At the DFT-LDA level, polar orthorhombic (Pca21) HfO2 with Sc on 6.25% of the cation sites and compensating vacancies on 1.56% of the O sites ((111)-oriented film at -1% epitaxial strain, biaxial, one Hf30Sc2O63 special quasirandom structure, uniform switching in which polar layers become spacers and vice versa) (remark: not checked against measurements) shows a polarization switching barrier of 65.7 meV per formula unit, a ΔE between final and initial polarization states, E_final − E_initial, with dopants kept on their original sites of 16.3 meV per formula unit and a P_s = ΔP/2 along the c axis of 55.6 μC cm⁻².
According to DFT (PBEsol), La,Cl-codoped polar orthorhombic ZrO2 (Pca2₁) with La on 3.12% of cation sites and Cl on 1.56% of anion sites (no applied stress, one quasirandom Zr31LaO63Cl supercell, single-domain homogeneous reversal, Pbcm-mediated, O crossing from one side of the cation planes to the other) (remark: not checked against measurements) has a polarization switching barrier of 130.3 meV per formula unit, a ΔE between final and initial polarization states, E_final − E_initial, with dopants kept on their original sites of 17.1 meV per formula unit and a P_s = ΔP/2 along the c axis of 63.9 μC cm⁻².
According to DFT (PBEsol), vacancy-compensated 12.5 cation% Al-doped ZrO2 in the polar Pca21 structure (3.12% of O sites vacant, layer-by-layer dopant filling of adjoining cation planes stacked along a) (polarization flipped uniformly in a stress-free Zr28Al4O62 cell, Pbcm route with oxygen moving to the other side of the cation planes) (remark: not checked against measurements; the polar phase is strongly distorted) has a polarization switching barrier of 184.2 meV per formula unit, a ΔE between final and initial polarization states, E_final − E_initial, with dopants kept on their original sites of 47.7 meV per formula unit and a P_s = ΔP/2 along the c axis of 82.9 μC cm⁻².
At the HSE06 on r2SCAN+rVV10 geometries level, polar orthorhombic (Pca21) HfO2 with Be on 3.12% of the cation sites and compensating vacancies on 1.56% of the O sites ((001) film at +2% biaxial strain, one quasi-random Hf31BeO63 cell, uniform polarization reversal with the polar and spacer layers swapping roles) (remark: not checked against measurements; the path passes a structure below both polar states) shows a polarization switching barrier of 25.4 meV per formula unit.
According to HSE06 on r2SCAN+rVV10 geometries, Gd,F-codoped polar orthorhombic ZrO2 (Pca2₁) with Gd on 12.5% of cation sites and F on 6.25% of anion sites (stress-free, single Zr28Gd4O60F4 special quasirandom structure, lowest-barrier path found without constraints for polarization reversal in 32 formula units) (remark: not checked against measurements) has a polarization switching barrier of 39.9 meV per formula unit.
At the DFT-LDA level, polar orthorhombic (Pca21) HfO2 with Ho on 12.5% of the cation sites and compensating vacancies on 3.12% of the O sites (no applied stress, one quasirandom Hf28Ho4O62 supercell, single-domain homogeneous reversal, Pbcm-mediated, O crossing from one side of the cation planes to the other) (remark: not checked against measurements) shows a polarization switching barrier of 177.0 meV per formula unit, a ΔE between final and initial polarization states, E_final − E_initial, with dopants kept on their original sites of 20.5 meV per formula unit and a P_s = ΔP/2 along the c axis of 70.5 μC cm⁻².
At the DFT-LDA level, La,H-codoped polar orthorhombic HfO2 (Pca2₁) with La on 6.25% of cation sites and H on 3.12% of anion sites (unstressed, one Hf30La2O62H2 SQS, uniform polarization inversion, polar → tetragonal → reversed polar) (remark: not checked against measurements; the tetragonal structure is distorted) shows a polarization switching barrier of 79.9 meV per formula unit, a ΔE between final and initial polarization states, E_final − E_initial, with dopants kept on their original sites of 39.3 meV per formula unit and a P_s = ΔP/2 along the c axis of 50.9 μC cm⁻².
At the DFT (PBEsol) level, Pca2₁ Hf0.5Zr0.5O2 with Sr on 6.25% and Nb on 12.5% of the cation sites (stress-free, single Hf13Zr13Nb4Sr2O64 special quasirandom structure, lowest-barrier path found without constraints for polarization reversal in 32 formula units) (remark: not checked against measurements; its saddle is one of uniform reversal) shows a polarization switching barrier of 26.4 meV per formula unit.
At the r2SCAN+rVV10 level, the polar Pca2₁ phase of ZrO2 with 6.25 cat.% Sn ((001)-oriented film at 0% epitaxial strain, biaxial, one Zr30Sn2O64 special quasirandom structure, uniform switching in which polar layers become spacers and vice versa) (remark: not checked against measurements) shows a polarization switching barrier of 39.2 meV per formula unit, a ΔE between final and initial polarization states, E_final − E_initial, with dopants kept on their original sites of 0.0 meV per formula unit and a P_s = ΔP/2 along the c axis of 51.5 μC cm⁻².
According to DFT (PBEsol), wurtzite GaN containing 25 at.% chromium relative to total cations (stress-free, single Ga36Cr12N48 special quasirandom structure, lowest-barrier path found without constraints for polarization reversal in 48 formula units) (remark: not checked against measurements; a structure has almost no gap, so the k-mesh may be too coarse; an electronic state is unsure) has a polarization switching barrier of 94.5 meV per formula unit.
At the HSE06 on r2SCAN+rVV10 geometries level, Pca2₁ HfO2 with Sr on 6.25% and Nb on 12.5% of the cation sites (fully relaxed at zero stress, one Hf26Nb4Sr2O64 special quasirandom structure, uniform switching path that exchanges the polar and spacer layers) (remark: not checked against measurements; may be too low, as this method's own top may lie elsewhere) shows a polarization switching barrier of 13.3 meV per formula unit.
At the DFT-LDA level, Y,F-codoped polar orthorhombic Hf0.5Zr0.5O2 (Pca2₁) with Y on 12.5% of cation sites and F on 6.25% of anion sites (unstressed, one Hf14Zr14Y4O60F4 SQS, uniform polarization inversion, polar → tetragonal → reversed polar) (remark: not checked against measurements; the tetragonal structure is distorted) shows a polarization switching barrier of 35.6 meV per formula unit, a ΔE between final and initial polarization states, E_final − E_initial, with dopants kept on their original sites of 1.5 meV per formula unit and a P_s = ΔP/2 along the c axis of 49.0 μC cm⁻².
At the r2SCAN+rVV10 level, wurtzite-type ZnO containing 4.17 at.% substitutional sulfur on an anion basis (free of stress, Zn48O46S2 per cell, easiest unconstrained route found for 180° polarization switching in 48 formula units) (remark: not checked against measurements) shows a polarization switching barrier of 64.3 meV per formula unit.
At the r2SCAN meta-GGA level, polar orthorhombic (Pca21) HfO2 with La on 6.25% of the cation sites and P on 6.25% of the cation sites (stress-free, one quasi-random Hf28La2P2O64 cell, uniform polarization reversal through the tetragonal structure) (remark: not checked against measurements; the polar phase is strongly distorted; the tetragonal structure is no minimum here, so the path may pass by others) shows a polarization switching barrier of 49.3 meV per formula unit, a ΔE between final and initial polarization states, E_final − E_initial, with dopants kept on their original sites of -28.6 meV per formula unit and a P_s = ΔP/2 along the c axis of 34.0 μC cm⁻².
According to DFT-LDA, polar orthorhombic (Pca21) ZrO2 with Ga on 6.25% of the cation sites and compensating vacancies on 1.56% of the O sites ((001)-oriented film at 0% epitaxial strain, biaxial, one Zr30Ga2O63 special quasirandom structure, uniform switching in which polar layers become spacers and vice versa) (remark: not checked against measurements) has a polarization switching barrier of 26.7 meV per formula unit, a ΔE between final and initial polarization states, E_final − E_initial, with dopants kept on their original sites of 24.0 meV per formula unit and a P_s = ΔP/2 along the c axis of 44.1 μC cm⁻².
According to DFT (PBEsol), polar orthorhombic (Pca21) HfO2 with N on 3.12% of the anion sites and compensating vacancies on 1.56% of the O sites ((111) film, 0% biaxial strain, Hf32O61N2 supercell, uniform polarization reversal via the tetragonal phase) (remark: not checked against measurements) has a polarization switching barrier of 67.2 meV per formula unit, a ΔE between final and initial polarization states, E_final − E_initial, with dopants kept on their original sites of 13.5 meV per formula unit and a P_s = ΔP/2 along the c axis of 50.5 μC cm⁻².